{"formula": "tBuOH adsorbed on α-cristobalite SiO2(101) with 4.9 single silanols per nm²", "case": "coverage 0.61 per nm², intact", "xc": "r2SCAN+rVV10", "remark": "this method missed its lab check", "binding energy to the surface (negative if bound) [eV]": -0.97}
{"formula": "gas-phase reaction InI3 + HF → InFI2 + HI", "xc": "transition-state theory on CCSD(T)//ωB97M-V", "remark": "not checked against measurements; the saddle lies below the separated products; the barrier from the reactants' complex may be much higher", "decadic logarithm of the rate per molecule (s⁻¹) at T = 200 °C with 100 Pa of the co-reactant": -2.6, "decadic logarithm of the rate per molecule (s⁻¹) at T = 300 °C with 100 Pa of the co-reactant": -1.6, "decadic logarithm of the rate per molecule (s⁻¹) at T = 400 °C with 100 Pa of the co-reactant": -0.8}
{"formula": "hydroxylated wurtzite ZnO(0001) (5.6 bridging OH/nm²)", "case": "surface O atom (bonded to 3 Zn, and to Zn of the adsorbate; level with the adsorbate-free surface's top heavy atom) beside the adsorbed product of the step O-H* + ZnEt2 → O-ZnEt* + C2H6, coverage 0.92 per nm²", "xc": "r2SCAN ΔSCF on r2SCAN+rVV10 geometries", "remark": "its lab check passed, but had no case like this; the slab has an unscreened polarization field; the slab's own field lowers the top's lines by roughly 0.2 eV against the substrate's; the product may have lower forms", "O 1s binding energy (referenced to the vacuum level of the adsorbate-free surface, calibrated to one measured line) [eV]": 532.57, "O 1s chemical shift referenced to the substrate's own O 1s line [eV]": -0.71, "O 1s initial-state shift vs. the substrate line [eV]": -0.59}
{"formula": "amorphous InGaZnO4 with a low mass density of 5.24 g cm⁻³", "case": "O atom (bonded to 1 In, 1 Ga and 1 Zn; 3.63 Å from the defect) at an O vacancy (charge +2; the missing O was bonded to 1 Ga and 3 Zn; nearest metals Zn at 1.8 Å, Ga at 2.0 Å, Zn at 2.8 Å, Zn at 2.8 Å and In at 3.5 Å)", "xc": "r2SCAN meta-GGA", "remark": "such values missed their lab check; a learned potential made the glass; includes a lasting rearrangement of the glass", "nuclear quadrupole coupling constant C_Q of ¹⁷O [MHz]": 4.98, "EFG asymmetry parameter η": 0.10}
{"formula": "Ru(0001)-(2×2) with 0.25 ML of O in hcp sites", "case": "O atom (in C9H9O3Ru; bonded to C) of the adsorbed product of the step Ru(dmbd)(CO)3 → C9H9O3Ru* + H* (Ru(dmbd)(CO)3 dissociates at a C-H bond of one of the diene's methyls; dmbd = 2,3-dimethylbutadiene), coverage 0.99 per nm²", "xc": "r2SCAN+rVV10", "remark": "the product may have lower forms", "length of the O–C bond [angstrom]": 1.14, "height above the topmost non-hydrogen atom of the adsorbate-free surface [angstrom]": 3.3}
{"formula": "orthorhombic hafnium nickel silicide (Hf3Ni2Si3)", "sg": "#63", "case": "r2SCAN structure, axes a < b < c", "xc": "DFT (PBEsol)", "product of bulk resistivity and electron mean free path for current along a, with constant mean free path [×10⁻¹⁶ Ω m²]": 28.0, "ρ₀λ product along b (constant mean free path approximation) [×10⁻¹⁶ Ω m²]": 16.0, "(ρ₀λ)_c, constant mean free path [×10⁻¹⁶ Ω m²]": 15.6, "product of bulk resistivity and electron mean free path ρ0λ (constant λ, conductivity averaged over directions) [×10⁻¹⁶ Ω m²]": 18.5}
{"formula": "the gas-phase reaction Si(CH3)2(N(CH3)2)2 + Si(CH3)(OSiH3)3 → Si(CH3)3(N(CH3)2) + Si(OSiH3)3(N(CH3)2)", "case": "second reactant: a molecular model of a methyl; surface modeled: a low-k organosilicate", "xc": "ωB97X-D3(BJ)", "ΔS‡ (298 K, 1 bar, singlet path, vs. separated reactants) [J/(mol K)]": -263.8, "zero-point vibrational energy contribution to the enthalpy of activation from separated reactants along the singlet path [kJ mol⁻¹]": 16.5}
{"formula": "the reaction BCl3* → BCl2* + Cl* on Mo(321) precovered with 23.4 B per nm²", "case": "1.11 nm² cell", "xc": "RPBE//rev-vdW-DF2", "remark": "the surface itself rearranges; the layer rearranges into a lower form than its reference; an adsorbed state may be short-lived; the layer has a lower arrangement that the search missed; the saddle has no imaginary mode on a rigid slab; counts from the reactant's rearranged layer; the reactant is unbound in this method, so this means little", "activation energy from the adsorbed reactant [eV]": 0.05}
{"formula": "Pt_Ni in NiAl(100) (Al-terminated, site depth 1.4 Å)", "xc": "RPBE on rescaled rev-vdW-DF2 geometries", "remark": "the same calculation in rev-vdW-DF2 missed its lab check on pure metals; the clean slab may be magnetic", "ΔE for host + Pt(s) → host with Pt replacing one Ni + Ni(s, ferromagnetic) [eV]": -0.68}
{"formula": "the gas-phase dissociative ionization e⁻ + Nb(OH)3 → Nb(OH)2⁺ + OH + 2 e⁻", "xc": "B2GP-PLYP-D3(BJ)//ωB97X-D3(BJ)", "remark": "not checked against measurements; a ground state's spin is unsure", "thermochemical reaction threshold ΔE(0 K) [eV]": 11.58}
{"formula": "amorphous Si2N2O", "case": "reaction Si-O + NH3 → Si-NH2 + H-O of one molecule with one Si-O bond, mean over 3 typical bonds", "xc": "r2SCAN+rVV10", "remark": "this method missed its lab check on reaction energies; a learned potential made the glass; at some sites the attacked bond doesn't fully break", "energy of reaction from the separated gas molecule and glass, negative when energetically favored [eV]": 1.46}
{"formula": "hydroxylated monoclinic ZrO2(-111), with 4.5 bridging OH per nm²", "case": "band of the symmetric Si-C stretch of CH3 bonded to Si (one mode per cell) at the reacting site after the step O-H* + SiMe3(NMe2) → O-SiMe3* + HNMe2, 1.3 nm² cell", "xc": "r2SCAN+rVV10", "remark": "not checked against measurements; the product may have lower forms", "integrated IR absorption intensity per cell, polarised along the surface normal [km/mol]": 0.2}